First-principles data

Q: What does DFT-HSE06 give for cesium mercury zinc fluoride (Cs2HgZnF6) (Fm-3m)?
A: The magnetic moment is 0.00 μB per atom.

Task: estimate the HSE06+D3 result for NiS4 (P2/m).
Answer: magnetic moment 0.17 μB per atom

Q: What does r2SCAN+U+rVV10 give for manganese fluoride (Mn3F8) (C2/m)?
A: The magnetic moment is 0.00 μB per atom.

Q: What does DFT-PBE give for magnesium manganese chloride (MgMnCl6) (R-3)?
A: The magnetic moment is 0.00 μB per atom.

Task: estimate the r2SCAN+rVV10 result for Pb2GaCl7 (Cmc21).
Answer: magnetic moment 0.00 μB per atom

Q: What does DFT-r2SCAN give for Cs2Zn2(SO4)3 (P1)?
A: The magnetic moment is 0.00 μB per atom.

Q: What does DFT-r2SCAN give for Ho3RhAu2Cd3H3 (P-62m) (remark: 4f moments left out)?
A: The magnetic moment is 0.00 μB per atom.

Q: What does DFT-r2SCAN give for Mg5N2S2 (Ima2)?
A: The magnetic moment is 0.00 μB per atom.

Q: What does DFT-r2SCAN give for niobium vanadium silicide (Nb2V3Si3) (Ibam)?
A: The magnetic moment is 0.00 μB per atom.

Task: estimate the DFT-r2SCAN result for europium hafnium oxide (EuHfO3) (I4/mcm).
Answer: magnetic moment 1.40 μB per atom

Task: estimate the DFT-r2SCAN result for V3CN (C2/m).
Answer: magnetic moment 0.00 μB per atom

Q: What does r2SCAN+U give for rubidium iron chloride (Rb3Fe4Cl12) (R-3)?
A: The magnetic moment is 0.00 μB per atom.

Task: estimate the DFT-r2SCAN result for hafnium tantalum nitride (HfTa2N2) (R-3m).
Answer: magnetic moment 0.00 μB per atom

Task: estimate the r2SCAN+U result for thallium iron oxide (TlFeO2) (I-4).
Answer: magnetic moment 0.14 μB per atom

Q: What does r2SCAN+U give for strontium cobalt tantalum oxide (Sr2CoTaO6) (Fm-3m)?
A: The magnetic moment is 0.00 μB per atom.

Task: estimate the DFT-r2SCAN result for lithium rhenium oxide (Li2ReO3) (R-3c).
Answer: magnetic moment 0.00 μB per atom

Q: What does DFT-r2SCAN give for copper iron sulfide (P4_12_12)?
A: The magnetic moment is 0.00 μB per atom.

Task: estimate the HSEsol result for AgBr2 (I-4).
Answer: magnetic moment 0.00 μB per atom

Task: estimate the r2SCAN+U result for lithium manganese vanadium oxide (LiMnVO5) (R32).
Answer: magnetic moment 0.00 μB per atom

Q: What does r2SCAN+U+rVV10 give for rubidium vanadium tungsten bromide (RbVWBr6) (P3)?
A: The magnetic moment is 0.00 μB per atom.

Q: What does DFT-r2SCAN give for NaGaTeO5 (P-1)?
A: The magnetic moment is 0.00 μB per atom.

Task: estimate the DFT-PBE result for La3MnBi5 (P63/mcm).
Answer: magnetic moment 0.41 μB per atom

Q: What does DFT-r2SCAN give for the Ni-Al compound NiAl2 (Fm-3m)?
A: The magnetic moment is 0.00 μB per atom.

Q: What does r2SCAN+U give for strontium iron oxide (SrFe2O4) (Cmcm)?
A: The magnetic moment is 0.00 μB per atom.

Task: estimate the r2SCAN+rVV10 result for Te2Br (C2/m).
Answer: magnetic moment 0.00 μB per atom

Task: estimate the r2SCAN+rVV10 result for In2Se2S (R-3m).
Answer: magnetic moment 0.00 μB per atom

Task: estimate the DFT-PBE result for nickel tin fluoride (NiSnF6) (R-3).
Answer: magnetic moment 0.00 μB per atom

Task: estimate the DFT-PBE result for ZrCl2 (Pnma).
Answer: magnetic moment 0.00 μB per atom

Q: What does DFT-r2SCAN give for W2CoOs4Ir (Amm2)?
A: The magnetic moment is 0.00 μB per atom.

Q: What does r2SCAN+rVV10 give for MoSiSe3 (P-1)?
A: The magnetic moment is 0.00 μB per atom.

Q: What does DFT-r2SCAN give for the Fe-Ni-Ir-Pt compound Fe2NiIrPt (P4mm) (remark: the magnetic order is undecided)?
A: The magnetic moment is 0.12 μB per atom.

Q: What does DFT-r2SCAN give for lanthanum iridium germanide (LaIrGe3) (I4mm)?
A: The magnetic moment is 0.00 μB per atom.